Calculated properties

[DD-r2SCANH with spin-orbit coupling] K4BaU3O12 (No. 42): calculated band gap = 4.41 eV
[r2SCANh] Sn3GeS4 (No. 146): volume = 26.7 Å³/atom
[isotropic Eliashberg theory in r2SCAN] ZrNb8 (No. 148): superconducting temperature by isotropic Eliashberg theory = 20.9 K
[r2SCAN+rVV10] Fe3RuS8 (No. 10), temperature: 300: lattice thermal conductivity in its best direction at 300 K by the Boltzmann equation in r2SCAN = 52.44 W/(m K), mean lattice thermal conductivity with one isotope of each element at 300 K by the Boltzmann equation in r2SCAN = 40.67 W/(m K), free path beyond which half of the heat is carried at 300 K by the Boltzmann equation in r2SCAN = 55.8 nm, lattice thermal conductivity along a at 300 K by the Boltzmann equation in r2SCAN = 25.66 W/(m K), lattice thermal conductivity along b at 300 K by the Boltzmann equation in r2SCAN = 52.44 W/(m K), lattice thermal conductivity along c at 300 K by the Boltzmann equation in r2SCAN = 34.21 W/(m K)
[r2SCAN meta-GGA] Sr2TaO4 (No. 139): width of the clear window above the lowest plasmon = 2.96 eV, width of the hyperbolic range of photon energy = 0.24 eV, chroma C* = 32, lightness L* = 38, redness a* = 28, yellowness b* = 16
[r2SCAN meta-GGA] Sm3O4F (No. 166), (0001)-oriented surface: surface energy = 0.47 J/m2
[r2SCAN, from the Fermi surface] α-pentatantalum trisilicide (No. 140): mean plasma frequency = 3.95 eV
[r2SCAN+rVV10] CuSi2BS6 (I-42d): volume = 17.9 Å³/atom
[Boltzmann equation in the hybrid HSE06] NaLiMgSiS4 (No. 7), temperature: 300: mean lattice thermal conductivity at 300 K by the Boltzmann equation in HSE06 = 2.99 W/(m K), lattice thermal conductivity in its worst direction at 300 K by the Boltzmann equation in HSE06 = 2.41 W/(m K), ratio of the best direction's lattice thermal conductivity to the worst's at 300 K by the Boltzmann equation in HSE06 = 1.61, mean width of the phonons, as a share of their frequency, at 300 K by the Boltzmann equation in HSE06 = 2.30 %, share of the lattice thermal conductivity that is tunnelling between modes at 300 K by the Boltzmann equation in HSE06 = 9.00 %
[r2SCAN meta-GGA] KTaO2F (P3121): contrast of the reflectance between polarisations at 633 nm = 31 points, mean ε2 of the transitions between bands from 800 to 2500 nm = 6.4, mean absorption of a small sphere in water from 700 to 1350 nm = 32.4 μm² per μm³, mean absorption of a small sphere in water from 400 to 700 nm = 34.3 μm² per μm³
[r2SCAN+rVV10] AgZnInTe3 (No. 8): formation energy = -0.38 eV/atom
[r2SCAN meta-GGA] Nb3Mo2B12 (R-3m), (01-15) surface: work function = 4.78 eV
[Eliashberg theory (on r2SCAN's linear response, with PBEsol's spin-orbit correction)] zirconium tritelluride (No. 11): product of λ and the phonons' mean square energy in r2SCAN, with any correction for spin-orbit coupling = 117 meV², logarithmic mean energy of the phonons that couple in r2SCAN, with any correction for spin-orbit coupling = 10.9 meV
[r2SCAN meta-GGA] La4O3N (No. 221): width of the clear window above the lowest plasmon = 0.00 eV, width of the hyperbolic range of photon energy = 0.00 eV, chroma C* = 56, lightness L* = 73, redness a* = 13, yellowness b* = 55
[r2SCAN+rVV10] Sn5S6 (No. 12), (100)-oriented surface: ionization energy = 5.43 eV
[r2SCAN meta-GGA] BeSnN2 (No. 33): shear modulus = 104 GPa, Young's modulus = 258 GPa
[r2SCAN+rVV10] Mg3H4O (Cmcm): formation energy = -0.91 eV/atom
[r2SCAN meta-GGA] La2AlI3 (P-3m1), (0001) surface: surface energy = 0.03 J/m2
[r2SCAN meta-GGA] MnP-type PdSi (Pnma): bulk modulus = 163 GPa
[HSEsol] BeGa4Se7 (No. 1): formation energy = -0.72 eV/atom
[r2SCAN with the gap of HSE06, with independent particles] Zr2CoNiGeSb (No. 24): film's extinction coefficient k at 365 nm = 3.09, film's refractive index n at 365 nm = 3.78
[phonons at Γ and the response to a field (r2SCAN)] AgAlGeSe4 (No. 82), temperature: 600, bands: hse06, carriers: holes, doping: 19: static permittivity, as AMSET was given it = 9.4, polar phonon's effective energy = 27 meV
[r2SCAN+U] Cs5NiO4 (No. 14): formation energy = -1.20 eV/atom
[r2SCAN meta-GGA] ScGeSbTe4 (No. 11): density = 5.60 g/cm³, energy above competing phases = 20 meV/atom, cohesive energy = 3.35 eV/atom